With PBEsol, we obtain for tetragonal ScZr2 (space group I4/mmm) (remark: without LO-TO splitting) a top optical phonon of 159 cm⁻¹.